Computed values

According to r²SCAN, a regular Si atom (as a self-trapping site) near the interface of amorphous HfO2 on amorphous SiO2 (2.9 Å into the amorphous SiO2 from interface 1, at a site bonded to 4 O) (remark: one site in one model; shallow levels aren't counted) has a stable charge across the gap of amorphous HfO2 of 0.00 e.